Simulation summary

an O vacancy near the interface of amorphous ZrO2 on amorphous SiO2, 5.4 Å into the amorphous SiO2 from interface 1, total charge 0, reaction: Si-Si + H2 → Si-H + H-Si
functional: DFT (r2SCAN)
remark: one path at one site in one model; may include a change elsewhere in the stack; not checked against measurements
formation energy of the initial state from the neutral site and gas-phase H2: 0.41 eV
E_TS relative to neutral site + H2(g): 2.77 eV
energy of the reaction-path end point relative to the neutral site and H2 at infinite separation: 0.50 eV

dissociation of adsorbed AlH2Cl into adsorbed AlH2 and Cl on W(110)
functional: rev-vdW-DF2
remark: this method puts whole depositions too far uphill
reaction energy with each species adsorbed separately: 0.02 eV

polar orthorhombic (Pca21) ZrO2 with Sc on 12.5% of the cation sites and F on 6.25% of the anion sites, fully relaxed, one Zr28Sc4O60F4 SQS, uniform shift-across (SA) switching path through Pbcm, O passing through the cation planes
functional: r2SCAN+rVV10
mean displacement of the anion sublattice relative to the cation sublattice: 0.702 angstrom
Z* of an anion averaged over its travel: -1.88 e

RuSi (ruthenium silicide) (space group Pm-3m), free-standing (110) slab, 0.82 nm thick,, thickness of 4 atomic planes
functional: PBEsol + non-self-consistent spin-orbit coupling on rescaled r2SCAN geometries
Fermi-level DOS per atom: 0.377 states/(eV atom)

P42/nmc-phase ZrO2 whose cation sites are 3.12% Zn and whose O sites are 1.56% vacant, the vacancies compensating the dopant, stress-free, Zr31ZnO63 SQS supercell, one configuration
functional: HSE06 on r2SCAN+rVV10 geometries
remark: not checked against measurements
highest occupied state relative to that of the ferroelectric Pca2_1 phase (anion alignment): -0.19 eV
conduction-band offset relative to the polar Pca21 phase (anion-aligned): 0.33 eV

the aqueous equilibrium [Zr(OH)4(H2O)2] + CH4N2O ⇌ [Zr(CH4N2O)(OH)4(H2O)] + H2O, ligand, in any protonation state: urea
functional: DLPNO-CCSD(T)/CBS//B3LYP-D4 plus ωB97M-V/SMD solvation with no outer waters
remark: not checked against measurements, and ωB97M-V/SMD's mean absolute error on binding constants is 8.1 log units
log_10 K (25 °C): 1.0

CoCp2 adsorbed on a free monolayer of MoS2, associative (non-dissociative) adsorption at 0.72 nm⁻²
functional: HSE06-D3//r2SCAN+rVV10
remark: not checked against measurements; the program warned about an electronic state; the gap nearly closes, so it's sensitive to the cell and method
adsorption energy (negative if bound): -0.66 eV

amorphous Si3N4 surface with 4.3 NH2 nm⁻² and 4.3 NH nm⁻², reaction [CHO2]* + MoCl5 → Cl* + [CHO2]MoCl4 at a full inhibitor layer of HCOOH (bound by HCOOH + NH2* → CHO2* + NH3; 4.3 per nm²), less one molecule per cell,, cell footprint 1.16 nm²
functional: r2SCAN+rVV10
remark: not checked against measurements; its edge-sharing tetrahedra may be unusually reactive; one patch of a glass that a learned potential made; the separated products may be too high; the slab has a lower form
overall reaction energy, separated reactants to separated products: 0.13 eV

gaseous NiF3⁻, triplet, anion of: nickel trifluoride
functional: ωB97X-D3(BJ)
Ni Hirshfeld charge: 0.31 e
Hirshfeld atomic charge of each F: -0.44 e
Hirshfeld spin population on the Ni atom: 1.74
per-atom F Hirshfeld spin population: 0.09

clean (-111)-oriented slab of monoclinic HfO2, etch step *Hf + *OH + HCl(g) → *Hf-Cl + H2O(g) (HCl turning OH into H2O; once the site has reacted with 1 HCl), simulation cell with a 1.31 nm² cross-section parallel to the surface
functional: HSE06-D3(BJ)//r2SCAN+rVV10
remark: not checked against measurements
pre-reaction adsorption energy, negative for a bound state: -0.52 eV
ΔE from separated reactants to adsorbed products, prior to desorption: -0.92 eV

gaseous SnO⁺, doublet, cation of: tin monoxide
functional: ωB97X-D3(BJ)
Sn Hirshfeld charge: 1.15 e
O Hirshfeld charge: -0.15 e
Hirshfeld spin population on the Sn atom: 0.05
Hirshfeld spin population on the O atom: 0.95

Nb–O bond cleavage in NbO(OH)2-ONbO(OH)2 (a cluster model of Nb2O5) by OH⁻ in aqueous solution, 3 more waters included explicitly, 1 mol dm⁻³ etchant, proceeds by hydrolysis
functional: ωB97M-V/SMD//B3LYP-D4
remark: this method missed its lab check; the metal has fewer neighbors than in many solids, so may react far more easily than its film; the metal may hold too few waters; ωB97M-V's barriers on metals are below measured ones; forms with a further bridge, which can be much lower, were left out
gas-phase electronic contribution to the activation free energy at 25 °C: 26.1 kJ mol⁻¹
contribution of implicit solvation to the free energy of activation at 25 °C: 35.3 kJ mol⁻¹
zero-point energy contribution to the Gibbs free energy of activation at 25 °C: -0.2 kJ mol⁻¹
thermal enthalpy term in the activation free energy at 25 °C: -3.3 kJ mol⁻¹
entropic component of the activation free energy (−TΔS, 25 °C): 4.2 kJ mol⁻¹

amorphous In-Ga-Zn oxide (In:Ga:Zn = 1:3:2), O atom (bonded to 1 In, 1 Ga and 1 Zn; 3.50 Å from the defect) at interstitial H (charge -1; as a hydroxyl; nearest metals Zn at 2.5 Å, In at 2.7 Å, Ga at 2.8 Å, In at 2.8 Å and In at 3.0 Å)
functional: DFT (r2SCAN)
remark: such values missed their lab check; a learned potential made the glass; metals trap two of the electrons, and in HSE06 such forms are almost never as stable as charge +1; includes a lasting rearrangement of the glass
¹⁷O quadrupole coupling C_Q (eQV_zz/h): 4.90 MHz
EFG asymmetry parameter η: 0.60

SiO2(101) (α-cristobalite, OSiMe3: 2.4 nm⁻², OH: 2.4 nm⁻²), C atom (in C5H10O2; bonded to 4 C) of reacted tBuCOOH (turned into C6H13O2 (with CH3 from the slab, on Si)), surface coverage 0.61 nm⁻²
functional: r2SCAN+rVV10
remark: one of several forms of this termination; other products may be lower
smallest bond length d(C–C): 1.53 angstrom
d_max(C–C): 1.56 angstrom
height relative to the topmost heavy atom of the surface before adsorption: 1.2 angstrom

amorphous InGaZnO_x (In/Ga/Zn molar ratio 2/1/2), H atom (of a hydroxyl; nearest O at 0.983 and 1.97 Å; its O has Ga at 2.00 Å (which has 5 O), In at 2.22 Å (6 O), In at 2.26 Å (5 O)) at interstitial H (charge -1; as a hydroxyl; nearest metals Ga at 2.3 Å, In at 2.4 Å, Zn at 2.7 Å, In at 2.7 Å and Zn at 2.8 Å)
functional: DFT (r2SCAN)
remark: such values missed their lab check, which had only other elements; a learned potential made the glass; it may ionize in a larger cell; metals trap two of the electrons, and in HSE06 such forms are almost never as stable as charge +1
²H quadrupole coupling constant C_Q: 0.243 MHz
EFG asymmetry parameter η: 0.01

decomposition of adsorbed Al(CH2CHCH2)I to adsorbed AlI and adsorbed CH2CHCH2 on Al/Ir-terminated IrAl(110)
functional: harmonic transition-state theory on rev-vdW-DF2
remark: this method missed its lab check on barriers
log10 k_fwd (s⁻¹) at 200 °C: 9.0
log10 k_fwd (s⁻¹) at 300 °C: 9.7
log10 k_fwd (s⁻¹) at 400 °C: 10.1
base-10 logarithm of the per-site reverse rate constant in s⁻¹ at 300 °C and unit coverages: 5.9

gas-phase ion-pair dissociation e⁻ + SiH2(NSi2H6) → SiH(NSi2H6)⁺ + H⁻ + e⁻
functional: PBE0-D3(BJ)//ωB97X-D3(BJ)
remark: not checked against measurements
thermodynamic threshold (T = 0 K): 9.79 eV

amorphous InGaZnO4, O atom (bonded to 3 In and 1 Ga at 1.85 to 2.24 Å), defect-free, quenched sample 6
functional: DFT (r2SCAN)
remark: such values missed their lab check; a learned potential made the glass
¹⁷O quadrupole coupling C_Q (eQV_zz/h): -2.02 MHz
EFG asymmetry parameter η: 0.70

gas-phase reaction Zr(OMe)3(OtBu) → Zr(OH)(OMe)3 + Me2C=CH2
functional: PBE0-D3(BJ)
absolute value of the TS imaginary frequency: 1477 cm^-1
breaking C-H bond length in the transition state: 1.245 angstrom
breaking O-C bond length in the transition state: 2.180 angstrom
O···H separation in the TS structure for the nascent bond: 1.438 angstrom

*MoBr2 → *MoBr + *Br on t-MoSi2(112) (tetragonal phase, Si-terminated)
functional: harmonic transition-state theory on RPBE//rev-vdW-DF2
log10 k_fwd (s⁻¹) at 200 °C: 7.1
log10 k_fwd (s⁻¹) at 300 °C: 8.0
log10 k_fwd (s⁻¹) at 400 °C: 8.7
base-10 logarithm of the per-site reverse rate constant in s⁻¹ at 300 °C and unit coverages: 5.9

Zr2PdH2 (zirconium palladium hydride) (space group I4/mmm), relaxed using the r2SCAN functional
functional: HSE06 + Boltzmann transport with a constant mean free path
remark: not checked against measurements
three-axis-averaged transverse orbital Δρ/ρ(0) at Bℓ = 100 T nm (ℓ the mean free path): 1.2 %
three-axis-averaged transverse orbital Δρ/ρ(0) at Bℓ = 1000 T nm (ℓ the mean free path): 39 %
orbital Δρ_∥/ρ_0 averaged over three axes at Bℓ = 100 T·nm: 0.53 %
orbital Δρ_∥/ρ_0 averaged over three axes at Bℓ = 1000 T·nm: 13 %

AlCpCl2 adsorbed on Al/Co-terminated CoAl(110)
functional: detailed balance with unit sticking on RPBE//rev-vdW-DF2
remark: the same calculation in rev-vdW-DF2 missed its lab check on binding energies
base-10 logarithm of the desorption rate constant in s⁻¹ at 200 °C: 5.4
base-10 logarithm of the desorption rate constant in s⁻¹ at 300 °C: 7.8
base-10 logarithm of the desorption rate constant in s⁻¹ at 400 °C: 9.4

gaseous RuCl2(NH2)⁺, triplet, cation of: amidodichlororuthenium
functional: r2SCAN-D4//ωB97X-D3(BJ)
remark: the singlet is spin-contaminated, so the true gap is probably about twice this
singlet energy relative to the triplet (without ZPE): 0.20 eV

HCHO adsorbed on bare Ge(100), with buckled dimers (p(2×2)), coverage 0.78 per nm², intact
functional: r2SCAN+rVV10
total Bader charge summed over the adsorbate atoms, net of nuclear charge: -0.85 e
shift in the local vacuum level above the surface upon adsorption: 0.07 eV